We ran HSE on a vacancy of Ga next to a vacancy of N in wurtzite GaN (P63mc) (charge +2, spin 1, about Cs symmetry, nucleus: Ga with 4 N at 1.92 to 1.95 Å, 1.92 Å from the atom with the most spin, mean of 2 alike) and found that its quadrupole coupling eQVzz/h of ⁶⁹Ga is -11.0 MHz, its field-gradient asymmetry η is 0.24, its net spin on the atom (in its Voronoi cell) is -0.005 electrons, its net s spin on the atom (in its PAW sphere) is -0.006 electrons, its net p spin on the atom (in its PAW sphere) is -0.010 electrons and its net d spin on the atom (in its PAW sphere) is 0.009 electrons.